First-principles data

r²SCAN gives MoIr2 [Cmcm] a transport spin polarization (negative if minority spins dominate) of 0.00 %, a lowest plasma frequency ω$_{p}$ along any direction of 2.92 eV, a largest plasma energy ħω_p along any direction of 6.43 eV, a product of bulk resistivity and electron mean free path of 11.7 10⁻¹⁶ Ω m², a ρλ along the best axis of 6.6 10⁻¹⁶ Ω m² and a ρ$_{0λ}$ along the worst transport axis of 31.8 10⁻¹⁶ Ω m².